First-principles data

We ran optB88-vdW//rev-vdW-DF2 on the reaction cyclo[CH2CH2CH2CH2CHCH]* → cyclo[CH2CH2CH2CHCHCH]* + H* on Ru(10-11) (remark: the same calculation in rev-vdW-DF2 missed its lab check) and found that its reaction barrier measured from the adsorbed reactant is 0.22 eV and its transition-state energy referenced to the vapour-phase reactant is -1.40 eV. We ran rev-vdW-DF2 on the elementary step SiH3* + * → SiH2* + H* on Mo(321) (remark: this method missed its lab check) and found that its reaction barrier measured from the adsorbed reactant is 0.09 eV. We ran r2SCAN+rVV10//rev-vdW-DF2 on the elementary step Al(CH3)3Cl* + * → Al(CH3)3* + Cl* on Rh(211) (remark: the same calculation in rev-vdW-DF2 missed its lab check; a pose with a barely broken bond is lower; the saddle is mainly another motion than the bond's breaking; the slab's lower magnetic state isn't used; further bonds break past the saddle) and found that its reaction barrier measured from the adsorbed reactant is 0.22 eV.